- Ba1 Ga2 Ni3 (C2/m): r2SCAN interband ε2 at 3 eV 7.9, interband ε2 at 5 eV 6.2
- Ag2 Ga3 La3 (Cmcm): r2SCAN interband ε2 at 3 eV 8.7, interband ε2 at 5 eV 7.8